At the DFT (r2SCAN) level, a two-dimensional NbOCl2 monolayer with the NbOI2-type lattice (biaxially strained by +2%, initialized in a polar state and then relaxed) (remark: not checked against measurements) shows a 2D stress along the metal-oxygen chain axis (positive if tensile) of 1.94 N/m and a 2D stress along the halogen-bridged axis (positive if tensile) of 1.53 N/m.
At the DFT-LDA level, a two-dimensional NbOBr2 monolayer with the NbOI2-type lattice (at +4% strain along the metal-oxygen chain axis with the other axis held, relaxed from a polar start) (remark: not checked against measurements) shows a 2D stress along the metal-oxygen chain axis (positive if tensile) of 3.69 N/m and a 2D stress along the halogen-bridged axis (positive if tensile) of 0.25 N/m.